Calculated properties

Ca₄PdIn in No. 15 by PBEsol -> mean atomic volume 29.3 Å3/atom
NiFe in I41/amd, (110) surface, 9.9 Å film by PET-OMat-S (machine-learned potential) -> γ_surf 2.33 J/m2
VCo₄Al₅ in No. 123, (101) slab, 11.0 Å thick by r2SCAN (remark: doubtful) -> γ_surf 2.49 J/m2
SnGe₆ in No. 2, Al-for-Sn substitution, 1 out of 4 by PBEsol -> energy of substitution 0.10 eV
Mg₄Rh₂Ag₃ in No. 164, (101̄0) slab, 3.8 Å thick by mBEEF (remark: doubtful: it includes the strain energy of another functional's geometry) -> γ_surf 1.27 J/m2
PdRh2S4 in I41/amd by HSE12s -> N(E) within ~0.4 eV of EF 0.466 states/eV per atom
TaCu₂Al in No. 99, (110) slab, 4.0 Å thick by HSE06 (remark: doubtful: it includes the strain energy of another functional's geometry) -> γ_surf 1.84 J/m2
La3Cu2Sn2 in Immm, (100) surface, 10.9 Å film by r2SCAN -> N(E) within ~0.2 eV of EF 0.797 states/eV per atom, spin polarization ratio near the Fermi energy 31.63 %, largest on-site spin moment 0.348 Bohr magnetons